## Hf$_{4}$NbMoC$_{6}$ in #38
PET-MAD-S 1.6 (machine-learned potential) results
bulk modulus B: 244 GPa